Computed values

triclinic Si4O7N (space group P1, #1) (closely spaced impurity pair) was studied in PBE+D3(BJ), where its M_tot per cell equals 2 Bohr magnetons and its maximum site-projected spin moment equals 0.987 Bohr magnetons.

Within DFT-PBE, a neutral In vacancy in CuAu-ordered InGaP2 (space group P-4m2) (32-atom cell) (remark: doubtful: the moment doesn't fit the electron count, so bands are partly filled on this k-mesh) is found to have a M_tot per cell of 0.778 Bohr magnetons and a maximum site-projected spin moment of 0.081 Bohr magnetons.

Within DFT (LDA), Ge substituting for Mn in a sheet of MnBi2Te4 (1 in 4) is found to have a M_tot per cell of 15 Bohr magnetons and a maximum site-projected spin moment of 4.272 Bohr magnetons.

Cu substituting for Ni in Ni (space group Fm-3m) (1 in 27) was studied in DFT (r2SCAN) (remark: doubtful), where its M_tot per cell equals 17.65 Bohr magnetons.

The neutral In vacancy (VIn) (6-fold site) in brownmillerite In2Ba2O5 (36-atom supercell) was studied in DFT-PBEsol (remark: doubtful: the moment doesn't fit the electron count, so bands are partly filled on this k-mesh), where its M_tot per cell equals 2.667 Bohr magnetons and its maximum site-projected spin moment equals 0.329 Bohr magnetons.

A substitutional F impurity at the O site (FO) (site 2 of 6) in monoclinic TiSiO4 (space group P2, #3) (1 out of 24) was studied in DFT-PBEsol, where its M_tot per cell equals 1 Bohr magnetons and its maximum site-projected spin moment equals 0.296 Bohr magnetons.

A substitutional Sb impurity at the Sn site (SbSn) in tetragonal SnHfSr2O6 (space group I4/m, #87) (1 out of 4) was studied in DFT-PBE (remark: doubtful), where its M_tot per cell equals 0.112 Bohr magnetons and its maximum site-projected spin moment equals 0.030 Bohr magnetons.

The neutral Hg vacancy (VHg) (site 1 of 2) in trigonal Hg2CdS3 (space group P3m1, #156) (24-atom supercell) was studied in DFT (LDA) (remark: doubtful: the moment doesn't fit the electron count, so bands are partly filled on this k-mesh), where its M_tot per cell equals 0.658 Bohr magnetons and its maximum site-projected spin moment equals 0.099 Bohr magnetons.

Within DFT-PBEsol, a substitutional P impurity at the O site (PO) (next to 1 Sc and 2 Ta) in orthorhombic TaScO4 (space group Cmmm, #65) (-3% biaxial strain in the (100) plane ({110} in the parent tetragonal cell), 1/16 doping) is found to have a M_tot per cell of 1 Bohr magnetons and a maximum site-projected spin moment of 0.301 Bohr magnetons.

Within PBE+D3(BJ), a substitutional Al impurity at the Sn site (AlSn) in a sheet of SnZnBr6 (1 out of 4) is found to have a M_tot per cell of 1 Bohr magnetons and a maximum site-projected spin moment of 0.125 Bohr magnetons.

Within DFT-PBE, As substituting for S (next to 3 Cd and 1 Mg) in MgCdS2 (space group P3m1) (1 in 18) is found to have a M_tot per cell of 1 Bohr magnetons and a maximum site-projected spin moment of 0.263 Bohr magnetons.

The neutral Sb vacancy (VSb) in monoclinic CdSbS2Br (space group C2/m, #12) (30-atom supercell) was studied in r2SCAN+D4 (remark: doubtful), where its M_tot per cell equals 0.948 Bohr magnetons.

A substitutional Co impurity at the Ni site (CoNi) (next to 4 Al and 10 Ni) in tetragonal Al2Ni3 (space group P4/mmm, #123) (1 out of 24) was studied in DFT-PBEsol (remark: doubtful), where its M_tot per cell equals 2.402 Bohr magnetons.

A substitutional As impurity at the S site (AsS) in corderoite (Hg3S2Cl2) (1 out of 8) was studied in r2SCAN+D3(BJ), where its M_tot per cell equals 1 Bohr magnetons and its maximum site-projected spin moment equals 0.309 Bohr magnetons.

A substitutional S impurity at the P site (SP) in rhombohedral ZnK4P2 (space group R-3m, #166) (1 out of 8) was studied in DFT-PBE (remark: doubtful), where its M_tot per cell equals 0.000 Bohr magnetons and its maximum site-projected spin moment equals 0.000 Bohr magnetons.

A substitutional As impurity at the S site (AsS) in orthorhombic Mg3SSeTe (space group Imm2, #44) (1 out of 5) was studied in DFT-PBEsol, where its M_tot per cell equals 0.999 Bohr magnetons and its maximum site-projected spin moment equals 0.300 Bohr magnetons.